Computed values

According to DFT (r2SCAN), Hf substituting for Ca (6-fold site) in Ca4IrO6 in R-3c (1 in 16) has a total spin magnetic moment of the cell of 1.999 μ_B and a maximum spin magnetic moment on a single atom of 0.529 μ_B. According to hybrid DFT (HSE06), monoclinic PdPtAg2O4 in P2/m has a theoretical bandgap energy of 1.0 eV. At the hybrid DFT (HSE06) level, In2Ga6As3PSb4 in Fmm2 shows a theoretical bandgap energy of 0.5 eV. According to DFT (LDA), a (001) surface slab of WCr (ca. 12 Å thick) has a work function φ of 4.6 eV. According to DFT (PBEsol), a (101)-oriented surface of tetragonal Rh2NiAl3 in P4/mmm (11.2 Å thick) has a work function φ of 4.1 eV. At the SevenNet-l3i5 (machine-learned potential) level, a neutral manganese-on-chromium antisite defect in tetragonal CrMn2Al in P4/mmm (32-atom cell, chemical potentials of the pure elements) shows a formation enthalpy of 0.7 eV. At the hybrid DFT (HSE06) level, a (100)-oriented surface of orthorhombic RuIr5 in Cmmm (5.7 Å thick) (remark: doubtful: it includes the strain energy of another functional's geometry) shows a surface formation energy of 3.5 J m-2. According to DFT (LDA), a (101)-oriented surface of tetragonal CaAu4Ag2 in I4/mmm (4.3 Å thick) has a work function φ of 5.2 eV. At the DFT (r2SCAN) level, monoclinic Cd5Hg3Se4Te4 in Pm shows a lattice constant a of 7.361 angstrom, a b lattice parameter of 4.505 angstrom and a c lattice constant of 15.53 angstrom. According to DFT (r2SCAN), tetragonal Ti2VCN2 in I4/mmm has a cell volume per atom of 9 Å³/atom. At the HISS level, a neutral aluminum-site vacancy (next to 10 Al and 2 Cr) in cubic CrAl7 in Fm-3m (32-atom host supercell) (remark: doubtful) shows a total spin magnetic moment of the cell of 15.24 μ_B. At the DFT (r2SCAN) level, the (100) surface of HgSe in Pmn21 (9.8 Å film) shows an E_vac − E_VBM of 5.3 eV. As measured, HgSe (F-43m) has an ionisation energy of 5.8 eV (photoelectric threshold). At the hybrid DFT (HSE06) level, a neutral nitrogen-site vacancy (site 5 of 7) in monoclinic Sc4InAl2N7 in Cm (42-atom host supercell) shows a theoretical largest eigenvalue gap in the neighborhood of the Fermi level of 1.635 eV and a theoretical electronic gap between occupied and empty levels of 0.000 eV. According to HSE06+D3(BJ), monoclinic TaSn2S3Te2Se in Cm has a theoretical bandgap energy of 0.0 eV. At the hybrid DFT (HSE06) level, Mn substituting for Ti (site 1 of 2) in Ti4ZnInO2 in P-6m2 (1 in 16) (remark: doubtful: the cells may be in different spin or electronic states, so their differences needn't come from the stated change) shows a ΔE_sub of 0.8 eV. According to DFT (PBEsol), monoclinic BaO4 in C2/c has a heat of formation of -1.1 eV/atom.